At the PBEsol level, Ge5C3 (I-42m) shows a lowest zone-center optical phonon frequency (negative if imaginary) of 140.2 cm-1.

According to PBEsol, TiMoN2 (I41/amd) (on the lattice of TiNbN2) has a density of states N(E) averaged over approximately EF ± 0.2 eV of 0.627 states/eV per atom.

According to CHGNet 0.3.0 (machine-learned potential), TiS (I41md) has a lowest zone-center optical phonon frequency (negative if imaginary) of 107.6 cm-1.

At the r2SCAN level, LaW2Ge2C (P4/mmm) shows a density of states N(E) averaged over approximately EF ± 0.4 eV of 0.411 states/eV per atom and a highest Gamma-point phonon wavenumber of the calculated cell of 724.9 cm-1.